Computed values

Compound; Case; Functional; Remark; Result
Al(EtCp)Cl adsorbed on Al/Ru-terminated RuAl(110); -; r2SCAN+rVV10//rev-vdW-DF2; "the same calculation in rev-vdW-DF2 missed its lab check; an adsorbate's ring lies on the surface, and has nearly left its metal; some starts fell apart, so it may be short-lived; the slab's lower magnetic state isn't used"; ΔEf [Al(s), CH4(g), HCl(g), H2(g) reference] 3.51 eV
TiCp2(NH) adsorbed on N/Ti-terminated TiN(100); -; RPBE//rev-vdW-DF2; the same calculation in rev-vdW-DF2 missed its lab check; ΔEf [Ti(s), CH4(g), NH3(g), H2(g) reference] 11.83 eV
SiH3SiH2 adsorbed on Si-terminated tetragonal WSi2(112) precovered with 14.5 Si per nm²; 1.24 nm² cell; RPBE//rev-vdW-DF2; "the same calculation in rev-vdW-DF2 missed its lab check on clean surfaces; an adsorbed state may be short-lived; the search may have missed a lower arrangement of the layer"; "energy of formation from SiH4(g) and H2(g) -0.29 eV; weakening of adsorption relative to the clean surface (positive if weaker) 0.12 eV"
Co(CH3N(CH2)CH2CH2N(CH3)CH3) adsorbed on Al/Co-terminated CoAl(110) precovered with 4.4 AlCl per nm²; in-plane cell area 0.91 nm²; r2SCAN+rVV10//rev-vdW-DF2; "the same calculation in rev-vdW-DF2 missed its lab check on clean surfaces; the energy of spin polarization is rev-vdW-DF2's; the slab's lower magnetic state isn't used"; ΔEf [Co(s), CH4(g), NH3(g), H2(g) reference] 5.98 eV
SiHI2 adsorbed on the Si-terminated C54-TiSi2(111) surface precovered with 8.8 Si atoms/nm²; in-plane cell area 1.36 nm²; r2SCAN+rVV10//rev-vdW-DF2; the same calculation in rev-vdW-DF2 missed its lab check on clean surfaces; "energy of formation from HI(g), SiH4(g) and H2(g) -2.42 eV; weakening of adsorption relative to the clean surface (positive if weaker) 0.04 eV"
Cu(CH3C(O)CHC(CH2)O)(acac) adsorbed on Al/Cu-terminated η2-CuAl(001) (axes b < c < a); acac: acetylacetonate; r2SCAN+rVV10//rev-vdW-DF2; the same calculation in rev-vdW-DF2 missed its lab check; ΔEf [Cu(s), CH4(g), H2O(g), H2(g) reference] 7.97 eV
CH2OH adsorbed on Ir(211) precovered with 1.6 acac per nm²; 1.82 nm² cell, acac: acetylacetonate; optB88-vdW//rev-vdW-DF2; "the same calculation in rev-vdW-DF2 missed its lab check on clean surfaces; the layer has a lower arrangement that the search missed; the search may have missed a lower arrangement of the layer"; energy of formation from CH4(g), H2O(g) and H2(g) 0.27 eV
amorphous indium hafnium zinc oxide (In:Hf:Zn = 3:1:2 in atomic ratio) with interstitial hydrogen; 5 sites averaged, each with 2 In about it, Fermi level at EC, relative to ½H2; HSE; "a learned potential made the glass; not checked against measurements"; formation energy of the defect with charge -1 (non-hydride configurations excluded at charge -1) 0.56 eV
O vacancy in the interfacial region of orthorhombic HfO2(100) on amorphous SiO2; 1.8 Å into the orthorhombic HfO2 from interface 2, at a site bonded to 3 Hf, Fermi level at the VBM of orthorhombic HfO2, against O2 molecules; HSE; "one site in one model; not checked against measurements"; E_f (q = -2) 16.86 eV
interstitial hydrogen near the interface between GeO2 and Ge(110); 4.8 Å into the amorphous GeO2 from interface 2, bonded to 1 O at charge +1, bonded to 1 O at charge -1, Fermi level at the VBM of Ge, against H2 molecules; HSE; "one site in one model; the H stays a proton, with its electrons on the stack's own atoms; not checked against measurements"; E_f (q = 0) 1.22 eV
adsorbed O atom on F-precovered Rh(111), F precoverage 9.9 × 10¹⁴ cm⁻²; in-plane cell area 1.01 nm²; optB88-vdW//rev-vdW-DF2; the same calculation in rev-vdW-DF2 missed its lab check on clean surfaces; "energy of formation from H2O(g) and H2(g) 0.75 eV; weakening of adsorption relative to the clean surface (positive if weaker) 0.59 eV"
N_O defect near the interface between amorphous Al2O3 and the amorphous In3GaZn2O8 beneath it; 0.2 Å into the amorphous Al2O3 from interface 1, at a site bonded to 3 Al, Fermi level at the VBM of amorphous In3GaZn2O8, against N2 molecules and O2 molecules; HSE; "one site in one model; not converged with the cell's size; not checked against measurements"; E_f (q = +2) 2.27 eV